| formula | system | functional | remark | ⁷¹Ga quadrupolar coupling constant C_Q [MHz] | η (EFG) |
|---|---|---|---|---|---|
| low-density a-InGaZnO4 model with ρ = 4.75 g·cm⁻³ | Ga atom (bonded to 4 O at 1.82 to 1.95 Å), defect-free, melt-quenched sample 6 | r2SCAN | such values missed their lab check; a learned potential made the glass | -23.0 | 0.27 |